Computed values

- C12H10P2Te2 (P1, #1): DFT (LDA) electron effective mass 2.62 electron masses
- MgSc2O4 (Cmce, #64): DFT (r2SCAN) electron effective mass 1.18 electron masses
- Cd5ZnS3Se3 (P3m1, #156), under biaxial strain of -0.75% in the (10-10) plane: DFT (PBEsol) electron effective mass 0.09 electron masses
- In3GaGe4O14 (R-3m, #166): DFT (PBEsol) electron effective mass 0.19 electron masses